Q: What does r2SCAN give for Mg2Ir2Sn [Immm, No. 71]?
A: The real part of the dielectric constant at a wavelength of 633 nm is -2.2 and the imaginary part of the dielectric function at 633 nm is 16.